Computed values

We ran transition-state theory on CCSD(T)//PBE0-D3(BJ) on the gas-phase reaction Ir(MeCp)(chd) + H2 → IrH(chd) + MeCpH (chd: 1,3-cyclohexadiene) (remark: not checked against measurements; the saddle lies below the separated products; oxidative addition wasn't searched) and found that its log10(k′/s⁻¹), with k′ the pseudo-first-order rate constant at 100 Pa co-reactant and 200 °C is -16.9, its log10(k′/s⁻¹), with k′ the pseudo-first-order rate constant at 100 Pa co-reactant and 300 °C is -12.1 and its log10(k′/s⁻¹), with k′ the pseudo-first-order rate constant at 100 Pa co-reactant and 400 °C is -8.8.
We ran scalar-relativistic r²SCAN on a free pair of neutral magnesium and cesium atoms (lowest state identified, spin-unrestricted SCF) and found that its difference between the numbers of majority- and minority-spin electrons at 0.5 Å is 3, its difference between the numbers of majority- and minority-spin electrons at 0.6 Å is 1, its difference between the numbers of majority- and minority-spin electrons at 0.7 Å is 1, its difference between the numbers of majority- and minority-spin electrons at 0.9 Å is 3, its difference between the numbers of majority- and minority-spin electrons at 1 Å is 1 and its difference between the numbers of majority- and minority-spin electrons at 1.2 Å is 1.
When the gas-phase dissociative electron attachment e⁻ + TeO(OH)2 → Te(OH)2⁻ + O is calculated with PBE0-D3(BJ)//ωB97X-D3(BJ) (remark: not checked against measurements), the 0 K thermochemical threshold energy is 3.01 eV.
When the reaction Ru(tmm)(CO)2* + H2 → Ru(tmm)(CO)(H2)* + CO on AlN(0001), with NH2 on three in four of the top Al atoms and NH3 on the rest, carrying the product of Ru(tmm)(CO)3 → Ru(tmm)(CO)2* + CO (1.00 nm² slab cell, gas phase at 10 Pa) is calculated with transition-state theory on r²SCAN+rVV10 (remark: not checked against measurements; the adsorbed and transition states count from slightly different forms of the surface; the polar slab has an unscreened field; the precursor's own reaction is doubtful; the reference surface relaxed to a lower form; with estimated vibrations), the common logarithm of the net per-site reaction rate in s⁻¹ at 150 °C, competition from other reactions ignored is -21.2, the common logarithm of the net per-site reaction rate in s⁻¹ at 250 °C, competition from other reactions ignored is -16.4, the common logarithm of the net per-site reaction rate in s⁻¹ at 350 °C, competition from other reactions ignored is -13.1 and the common logarithm of the net per-site reaction rate in s⁻¹ at 450 °C, competition from other reactions ignored is -10.8.
When a free pair of neutral oxygen and krypton atoms (most stable electronic state found, E = 0 for the dissociated atoms) is calculated with scalar-relativistic ωB97M-V (remark: not checked against measurements), the pair interaction energy at an interatomic distance of 0.15 Å is 9611.9 eV, the pair interaction energy at an interatomic distance of 0.2 Å is 5568.9 eV, the pair interaction energy at an interatomic distance of 0.25 Å is 3594.7 eV, the pair interaction energy at an interatomic distance of 0.3 Å is 2384.2 eV, the pair interaction energy at an interatomic distance of 0.35 Å is 1625.6 eV and the pair interaction energy at an interatomic distance of 0.4 Å is 1142.3 eV.
We ran ωB97M-V/C-PCM//B3LYP-D4 on aqueous-phase oxidation by peroxyacetic acid of the Si-Si bond in silicon modeled as a SiH(SiH3)(OH)-SiH3 cluster (3 additional explicit water molecules, 1 M etchant, stepwise oxidation) (remark: this method missed its lab check; the change with temperature is unreliable) and found that its log10 of the Eyring rate constant per bond (s⁻¹) at 80 °C and 1 M etchant is -2.3.
We ran ωB97M(2)//PBE0-D3(BJ) on the gas-phase reaction Zn(OSiMe3)2 → Zn(OSiMe3) + OSiMe3 (remark: not checked against measurements) and found that its bond dissociation enthalpy at 298 K is 436.0 kJ mol⁻¹.
We ran CCSD(T)//PBE0-D3(BJ) on the gas-phase reaction Se(OSiMe3)2 → Se(OSiMe3) + OSiMe3 (remark: not checked against measurements) and found that its bond dissociation enthalpy at 298 K is 301.2 kJ mol⁻¹.
When an In atom (with a share of the trapped electrons; neighbours O at 2.10, 2.13 and 2.14 Å; nearest metal In at 2.79 Å; 2.74 Å from the defect) at interstitial H (charge -1; as a hydroxyl; nearest metals Zn at 2.4 Å, Ga at 2.5 Å, Ga at 2.5 Å, In at 2.7 Å and Zn at 3.2 Å) in InGaZnO4 in the amorphous phase is calculated with HSE06 ΔSCF on r²SCAN geometries (remark: not checked against measurements; a learned potential made the glass; metals trap two of the electrons, and in HSE06 such forms are almost never as stable as charge +1; includes a lasting rearrangement of the glass; without the cell's charged background, about 0.2 eV higher per unit of positive charge), the In 3d chemical shift in binding energy, referenced to the average of all In sites in the defect-free film is -0.30 eV.
When a SrTiO3–SrSnO3 perovskite superlattice with (001) orientation (layer thicknesses of 1 and 1 cation planes, stress-free P1 structure) is calculated with PBEsol (remark: not checked against measurements; its symmetry isn't settled), the ω_min of the optical phonons at Γ (40-atom cell, nonanalytic term excluded) is 14 cm⁻¹ and the highest optical phonon frequency at q = 0 (40-atom cell, no non-analytical correction) is 779 cm⁻¹.
We ran HSE06 on Sn adatom defect on a suspended 1T-SnS2 monolayer and found that its stable charge state, max. is 2 e and its most negative stable charge state is 0.00 e.
We ran scalar-relativistic r²SCAN on a free pair of neutral krypton and gold atoms (putative electronic ground state) and found that its E_HOMO at R = 0.8 Å is -2.33 eV, its E_HOMO at R = 0.9 Å is -2.55 eV, its E_HOMO at R = 1 Å is -2.81 eV, its E_HOMO at R = 1.1 Å is -3.06 eV, its E_HOMO at R = 1.2 Å is -3.28 eV and its E_HOMO at R = 1.3 Å is -3.46 eV.
When a surface Ti atom (bonded to 5 N, and to N of the adsorbate; 0.2 Å above the adsorbate-free surface's top heavy atom) beside the adsorbed product of the step Hf(NMe2)4 → Hf(NMe2)3* + NMe2* on clean TiN(100) surface (adsorbate coverage of 0.86 per nm²) is calculated with PBEsol ΔSCF on r²SCAN+rVV10 geometries (remark: its lab check passed, but had no case like this; the program warned about the relaxation's electronic state; the product may have lower forms), the Ti 2p3/2 core-level shift with respect to the substrate line is 0.40 eV.
We ran CCSD(T)//ωB97X-D3(BJ) on the electron-attachment-induced cleavage of vapor-phase RuBr(CO)2 into neutral Ru(CO)2 and the atomic bromine anion (remark: not checked against measurements) and found that its 0 K thermochemical threshold energy is 0.04 eV.
We ran RPBE on an Ag adatom on Cu(100) (remark: the same calculation in r2SCAN+rVV10 missed its lab check on metal adatoms) and found that its adsorption energy referenced to the isolated gas-phase atom (negative if bound) is -1.891 eV.
We ran ωB97M-V/SMD//B3LYP-D4 on the fourth intermediate in the aqueous cleavage of the Si-N bond of Si(NH2)2F-NHSiH3 (a cluster model of silicon nitride) by water (2 further explicit waters, in pure water, associative path; at this point: adduct) and found that its bond order (Wiberg) of the Si–N linkage to the departing fragment is 0.39, its IAO partial charge of the central Si is 1.80 e, its intrinsic atomic orbital (IAO) charge of the departing nitrogen is -0.93 e and its WBI(Si–O, new bond) is 0.91.
We ran ωB97M-V/C-PCM//B3LYP-D4 on B–O bond cleavage in B(OH)2-OSi(OH)3 (a borosilicate glass cluster model) by HCl in aqueous solution (3 more waters included explicitly, 1 mol dm⁻³ etchant with its components already associated, proceeds associatively) (remark: this method missed its lab check) and found that its Gibbs free energy of the reactant complex relative to the separated reactants at 25 °C is 7.7 kJ mol⁻¹, its free energy of the B–Cl bond-forming transition state TS1 relative to the isolated reactants at 25 °C is 73.9 kJ mol⁻¹, its relative free energy ΔG of the adduct IM1 at 25 °C (separated reactants taken as zero) is 64.8 kJ mol⁻¹, its G_rel of intermediate 2 (adduct, 25 °C, reference: reactants at infinite separation) is 76.0 kJ mol⁻¹, its ΔG(separated reactants → B-O cleavage TS3) at 25 °C is 88.1 kJ mol⁻¹ and its Gibbs free energy of the product complex relative to the separated reactants at 25 °C is 74.4 kJ mol⁻¹.
We ran ωB97M-V//PBE0-D3(BJ) on the gas-phase reaction HfCpCl3 → HfCpCl2 + Cl (remark: not checked against measurements) and found that its enthalpy change for the reaction at 298 K is 489.5 kJ mol⁻¹.
When the gas-phase dissociative ionization e⁻ + ZnCl(NSi2H6) → Zn(NSi2H6)⁺ + Cl + 2 e⁻ is calculated with CCSD(T)//ωB97X-D3(BJ) (remark: not checked against measurements), the 0 K thermochemical threshold energy is 12.71 eV.
We ran r²SCAN ΔSCF on r²SCAN+rVV10 geometries on a Cl atom (bonded to P; one of 3 alike) of intact adsorbed PCl3 on clean NiAl(110) surface (adsorbate coverage of 1.08 per nm²) (remark: not checked against measurements; at best metastable, as a reacted form is lower) and found that its Cl 2p3/2 binding energy shift relative to Cl bonded to P in gas-phase PCl3 (work function of the adsorbate-free surface added) is -2.46 eV, its initial-state component of the Cl 2p3/2 binding energy shift with respect to Cl bound to P in gaseous PCl3, vacuum-referenced by adding the adsorbate-free surface's work function is 0.29 eV and its final-state relaxation contribution to the Cl 2p3/2 chemical shift from chlorine bonded to phosphorus in the free PCl3 molecule, vacuum-referenced by adding the adsorbate-free surface's work function is -2.75 eV.
When As substituting for Si at the coincidence interface of C54 TiSi2(001) with bcc Ta(110) (1 solute atom per 1.18 nm², 6:15 surface cell match, 10.7° rotation, Ta strained by 1.6% and 0.2%, a < b < c setting) is calculated with r2SCAN (remark: not checked against measurements; an idealized interface, with no sites tried inside the Ta; the conductor would break within itself first), the free-surface segregation energy from a substitutional site in bulk TiSi2 (negative if bound) (solute on the Ta fracture surface) is -1.28 eV.
We ran transition-state theory on r²SCAN+rVV10 (no better than guessing on published processes) on the initial uptake of tricarbonyl(2,3-dimethylbutadiene)ruthenium after the inhibitor bis(dimethylamino)dimethylsilane (100 Pa; a layer with a one-molecule gap in each cell wherever it stays, which leaves SiOCH with none) on bare Ru(0001) versus methylated amorphous SiO2 (a model of SiOCH), with 2.8 Si-CH3 and 1.4 OH per nm² (precursor at 10 Pa) (remark: this method missed its lab check on sticking probabilities; first steps on ideal surfaces, not a film's selectivity; one patch of a glass that a learned potential made; the slab may have a lower form; this approach missed its lab check on selectivity; uptake on Ru(0001) may be too high; uptake on SiOCH may be too low) and found that its log10(R_Ru(0001)/R_SiOCH) for uptake at 150 °C is 13.3.
When substitutional Ge (W site) at the mixed-character 1/2⟨111⟩ dislocation with 71° between line and Burgers vector in cubic tungsten (#229) (1/2⟨111⟩(110) slip system, dislocation line along ⟨111⟩, one defect every 8.2 Å along the dislocation) is calculated with PBEsol, the nearest-neighbor distance of Ge in the bulk is 2.75 Å and the Löwdin partial charge of Ge in bulk material is -0.42 e.
We ran r²SCAN+rVV10 on a full inhibitor layer of 1,2,4-triazole (bound by triazole + OH* → C2H2N3* + H2O) on amorphous Al2O3 with 7.2 OH/nm² (lateral cell area 1.11 nm², 2.7 molecules per square nanometre) (remark: another form might fill its gaps; one patch of a glass that a learned potential made; sensitive to the site; some protons have moved; the slab has a lower form) and found that its largest opening diameter after removal of the most weakly bound molecule is 6.7 Å, its projected vdW area of the molecules per unit surface area, overlaps counted once is 0.54, its D_max of the openings in the layer is 5.4 Å and its mean height of the topmost atoms of the molecules above the surface is 2.0 Å.
When a free pair of neutral tungsten and lead atoms (collision: head-on, energy: CM frame, electronic state: lowest found) is calculated with scalar-relativistic r²SCAN (remark: not checked against measurements; lacks spin-orbit coupling, which matters here), the internuclear separation at closest approach for E = 1 eV is 2.129 Å, the internuclear separation at closest approach for E = 3 eV is 2.016 Å, the internuclear separation at closest approach for E = 10 eV is 1.820 Å, the internuclear separation at closest approach for E = 30 eV is 1.584 Å and the internuclear separation at closest approach for E = 100 eV is 1.294 Å.
When (2,4-dimethylpentadienyl)(ethylcyclopentadienyl)ruthenium adsorbed on amorphous SiO2 with 4.1 OH per nm² (non-dissociative adsorption, θ = 0.69 nm⁻²) is calculated with r²SCAN+rVV10 (remark: one small patch, and a learned potential made the glass; the surface is metastable, as it has a lower form), the shortest Ru-H bond length between adsorbate and surface is 2.39 Å, the maximum adsorption-induced Ru–C bond length change is 0.047 Å and the largest adsorption-induced change in C-C bond length is -0.010 Å.
We ran RPBE on the Cu adatom on pseudomorphic 2 ML Ag/Mo(110) (remark: the same calculation in r2SCAN+rVV10 missed its lab check on metal adatoms; the added element's arrangement is assumed) and found that its adsorption energy referenced to the isolated gas-phase atom (negative if bound) is -2.229 eV.
We ran LAK on r²SCAN geometries on an O atom (bonded to 2 In and 1 Ga at 1.82 to 2.18 Å) in amorphous oxide of In and Ga in the atomic ratio 3:1 (pristine, quenched model 3) (remark: such values missed their lab check; a learned potential made the glass) and found that its electric quadrupole coupling constant C_Q of the O-17 nucleus is 3.84 MHz.
When one gallium atom substituting for silicon in the uppermost plane of the silicon-terminated (112) face of tetragonal WSi2 is calculated with r²SCAN+rVV10 on rescaled rev-vdW-DF2 geometries (remark: the same calculation in rev-vdW-DF2 missed its lab check on pure metals), the substitutional impurity formation energy (μ_Ga set by gaseous GaH3 minus 3/2 H2, μ_Si by bulk solid Si) is -1.87 eV and the segregation energy E_seg with respect to the same type of site at a depth of 4.4 Å (negative if this site is favoured) is -0.91 eV.
We ran PBE0-D3(BJ)//ωB97X-D3(BJ) on the gas-phase dissociation GaMe(SiMe3) → GaMe + SiMe3 (remark: not checked against measurements) and found that its BDE at 0 K is 1.29 eV.
We ran DD-RSH-CAM on the W interstitial (W_i) in anatase titania (remark: a lower state may be missing; spin-orbit coupling matters here, and is left out; less sure for a partly filled d or f shell; an unsure finite-size correction; this method missed its lab check) and found that its transition level (6+/4+) above Ev is 3.40 eV and its transition level (6+/4+) below Ec is 1.26 eV.
When a single Ir adatom on Ta(110) under 1.5% of biaxial compression is calculated with r²SCAN+rVV10, the minimum adatom–Ta distance in the ground-state adsorption geometry is 2.45 Å, the adsorption height at the most stable site, measured from the clean surface's topmost atom is 1.76 Å, the q_Bader at the most stable adsorption site is -1.20 e and the adatom local spin magnetic moment, magnitude, by Hirshfeld analysis at the energetically most favourable site is 0.00 μ_B.